{"formula": "TiO₂ with a rutile-type crystal structure", "case": "(111) film strained 25% of the way to the lattice of SnO2, space group C2, the ideal rutile cell's axes a ≤ b, single domain at 0 K and fixed strain", "xc": "DFT (PBEsol)", "remark": "the same calculation in r2SCAN+rVV10 missed its lab check; its symmetry isn't settled; undoped rutile TiO2 comes out much too soft", "large-signal εr (E ⊥ film plane, ±1 MV/cm)": 367, "P(1 MV/cm) − P(0) along the film normal [μC/cm²]": 32.38, "energy density ∫E dP on charging to 1 MV/cm along the surface normal [J/cm³]": 10.33}
{"formula": "CH₃CHCH₂* on Si-terminated CoSi₂(111)", "xc": "r2SCAN+rVV10//rev-vdW-DF2", "remark": "the same calculation in rev-vdW-DF2 missed its lab check on binding energies", "adsorption free energy in the harmonic approximation at 200 °C and 10 Pa [eV]": 0.37, "adsorption free energy in the harmonic approximation at 300 °C and 10 Pa [eV]": 0.64, "adsorption free energy in the harmonic approximation at 400 °C and 10 Pa [eV]": 0.91}